At the HSE06 level, a Si atom (bonded to 1 H at 1.49 Å, 1 O at 1.62 Å and 2 Si at 2.30 to 2.32 Å; bonded to the added H; 2.6 Å into the Si from the interface) at a regular Si-Si bond with added 2 H (charge 0; 0.6 Å into the Si from the interface) in a stack of Si(001)–SiO2 interface model 3 (remark: one small model of the interface; atoms move off their sites; a lower structure may be missing) shows a silicon partial atomic charge (IAO scheme, ground state) of 0.70 e.

At the HSE06 level, a Si atom (bonded to 4 O at 1.61 to 1.64 Å; 3.3 Å from the defect's centre; 3.0 Å into the amorphous SiO2 from the interface) at interstitial H (charge +1; 4.5 Å into the amorphous SiO2 from the interface) in a stack of Si0.75Ge0.25(001)/SiO2 heterostructure with the Si0.75Ge0.25 epitaxially strained to Si (remark: one small model of the interface; the alloy is an ordered stand-in) shows a silicon partial atomic charge (IAO scheme, ground state) of 1.84 e.